{"compound": "TiSiOF6", "space_group": "P21", "method": "r2SCAN+rVV10", "formation energy [eV/atom]": -3.5}